DFT results

hexagonal diamond Si, +1.5% biaxial strain in the (0001) plane / SCC-DFTB (tight binding) / me*: 0.09 m0 [observed: unstrained Si (phase not stated): electron mass = 0.19 m_e (smallest effective mass)]
CsCaH3 (Pm-3m), -1% biaxial strain in the (111) plane / LDA / me*: 0.41 m0
LiNbO3-type MgSiO3 / RPBE / me*: 0.44 m0
rock-salt KBr (Fm-3m) / optB88-vdW / me*: 0.38 m0 [observed: electron mass = 0.7 m_e (polaron, cyclotron resonance)]
Na3Cl2Br (P-6m2) / PBE+D3(BJ) / me*: 0.38 m0
Ba3Ti2ZrO9 (Cmmm), -2.4% biaxial strain in the (001) plane / r²SCAN / me*: 0.67 m0
GaB3N3P (Pmm2) / PBE+D3(BJ) / me*: 0.55 m0
Al3SbAs2 (I-4m2) / PBEsol (remark: doubtful) / me*: 0.33 m0
SrCa2F6 (P-3m1) / r²SCAN / me*: 0.55 m0
orthorhombic ZnGeN2 (Pna21), +1.5% shear strain between [001] and [010] / PBEsol / me*: 0.18 m0
AlB5N6 (P-62m) / r²SCAN+D3(BJ) (remark: doubtful) / me*: 0.77 m0
Zn2InGa3O8 (R-3m), on the lattice of Zn2InAl3O8 / PBEsol / me*: 0.25 m0